Computed values

Within r²SCAN, ZrMo2O8 (space group Pmn21) (+2% uniaxial strain along [010], other dimensions held) (remark: without LO-TO splitting) is found to have an ω_max(Γ) of 1013 cm⁻¹.